{"formula": "BaGeF4", "sg": "Amm2, #38", "xc": "r²SCAN+rVV10", "calculated minimum direct band gap [eV]": 5.057}
{"formula": "TaRuBi intermetallic", "sg": "F-43m, #216", "xc": "HSE03", "calculated minimum direct band gap [eV]": 1.344}
{"formula": "Ga6AlAs7 (gallium aluminum arsenide)", "sg": "R3m, #160", "xc": "HSE", "calculated minimum direct band gap [eV]": 1.480}
{"formula": "RbPbTlBr6 (rubidium lead thallium bromide)", "sg": "P312, #149", "case": "-0.75% (11-20) biaxial strain", "xc": "GW (G0W0 from r²SCAN)", "calculated minimum direct band gap [eV]": 3.679}